RbLiSnF6 (P312), (11-20) surface, 10.8 Å film / DFT (r2SCAN) / electron affinity χ 3.96 eV
Cu₂SnCl₆, 2D sheet / DFT-PBEsol / electron affinity χ 5.22 eV
Cs₂SnHgBr₆(101̄0) surface (R3̄, No. 148), film thickness 9.2 Å / DFT (LDA) (remark: doubtful: the cells may differ in a second way, such as a distortion that only some of them made, so their differences needn't come from the stated change) / electron affinity χ 4.04 eV
Sr₂CaI₆, 2D sheet / DFT (LDA) / electron affinity χ 2.70 eV